DFT results

We ran ωB97M-V/SMD//B3LYP-D4 on the intermediate in the aqueous cleavage of the B-O bond of [B(OH)3-OSiH3]⁻ (a cluster model of borosilicate glass) by HF2⁻ (3 further explicit waters, etchant at 1 mol/L, dissociative path; at this point: with the bond broken and nothing in its place) (remark: continuum solvation is poor at so high a charge) and found that its IAO charge on the central B atom is 0.95 e and its q_IAO(leaving O) is -0.95 e.